Q: What does LAK on r2SCAN geometries give for an O atom (bonded to 1 In, 1 Ga and 1 Zn; 3.71 Å from the defect) at an O vacancy holding two H (charge +2; as one H on metal and a hydroxyl; the missing O was bonded to 2 In, 1 Ga and 1 Zn; nearest metals Ga at 1.7 Å, Zn at 2.0 Å, In at 2.6 Å, In at 2.9 Å and Ga at 3.1 Å) in amorphous InGaZnO4 of low density (5.53 g/cm³) (remark: such values missed their lab check; a learned potential made the glass)?
A: The nuclear quadrupole coupling constant C_Q of ¹⁷O is 5.63 MHz.